We ran r2SCAN on BaSrZr2As4O16 (C2/m) and found that its minimum distance from Sr to its nearest neighbors is 2.648 angstrom and its maximum distance from Sr to its first-shell neighbors is 2.676 angstrom.
We ran r2SCAN on Sr12Si3GeO4 (Pm) and found that its minimum distance from Sr to its nearest neighbors is 2.563 angstrom and its maximum distance from Sr to its first-shell neighbors is 2.566 angstrom.